the gas-phase dissociative ionization e⁻ + HfCl3(NEtMe) → HfCl2(NEtMe)⁺ (rearranged) + Cl + 2 e⁻ was studied in ωB97M-V//ωB97X-D3(BJ) (remark: not checked against measurements), where its thermodynamic threshold energy at 0 K equals 11.76 eV.